Simulation summary

The reaction O-Zr(C5H5)(NMe2)2* + NH2 → O-Zr(C5H5)(NMe2)(NMeCH2)* + NH3 (hydrogen abstraction by a radical; following O-H* + ZrCp(NMe2)3 → O-Zr(C5H5)(NMe2)2* + HNMe2; the grafted Zr is bonded to one O of the surface) on low-cristobalite SiO₂(101) carrying 4.9 single (Q³) SiOH groups per 100 Å² (1.63 nm² cell) was studied in r2SCAN+rVV10, where its computed thin-slab band gap with surface states for the starting surface equals 4.05 eV and its computed thin-slab band gap including surface states at the transition state equals 1.75 eV.